DFT results

* amorphous InGaZnO4 of low density (5.53 g/cm³), O atom (bonded to 1 In and 1 Ga; 3.59 Å from the defect) at interstitial H (charge -1; as H on metal; nearest metals Zn at 1.7 Å, In at 1.9 Å, Zn at 3.0 Å, Ga at 3.3 Å and Ga at 3.5 Å): LAK on r2SCAN geometries (remark: such values missed their lab check; a learned potential made the glass; usually not the lowest form at this charge) ¹⁷O quadrupole coupling C_Q (eQV_zz/h) 4.37 MHz